Calculated properties

[r2SCAN meta-GGA] intermetallic TiTaBi2 in P4mm: phonon-limited resistivity at 300 K = 15.7 μΩ cm
[r2SCAN meta-GGA] CrSi12As6 in R-3: bulk modulus = 48 GPa